Calculated properties

| compound | symmetry | functional | average volume per atom [A^3/atom] |
|---|---|---|---|
| Sr3Cu2O5 | Immm | DFT-PBEsol | 13.7 |